Within r²SCAN+rVV10, a N-for-Se substitution in ordered Mg0.5Zn0.5Se in #115 (an ordered alloy) is found to have a d_min(N–Zn), q = 0 of 1.98 Å and a distance of the N atom from the lattice site, charge 0 of 0.03 Å.